First-principles data

BEEF-vdW on rev-vdW-DF2 geometries predicts that an ordered monolayer of the thiol C6H5F9S (R-SH → RS* + ½ H2, R = 1H,1H,2H,2H-perfluorohexyl) on pristine Ag(111) (2.78 molecules per square nanometre, with 1 in the computational cell) (remark: not checked against measurements; without the metal adatoms that real thiolates bind) has an average reaction energy per adsorbate (uncoated surface and gas as reference, negative = favourable) of -0.84 eV. r2SCAN meta-GGA predicts that an extra Na atom in amorphous WN (relaxed from the largest voids, mean over sites) (remark: not checked against measurements; a learned potential made the glass) has a dissolution energy relative to bulk Na of -0.34 eV. RPA+rSE@PBEsol//r2SCAN+rVV10 predicts that acetic acid adsorbed on bare β-Si3N4(0001) (0.67 intact molecules per nm²) (remark: not checked against measurements; the surface is metastable, as it has a lower form; at best metastable, as a reacted form is lower in r2SCAN+rVV10) has an adsorption energy, negative when adsorption is favourable of -2.74 eV. r2SCAN-D4//ωB97X-D3(BJ) predicts that gaseous Mo(NtBu)Cl⁺ (triplet, cation of: (tert-butylimido)chloromolybdenum) (remark: the singlet is spin-contaminated, so the true gap is probably about twice this) has a ΔE_elec(singlet − triplet) of 0.27 eV.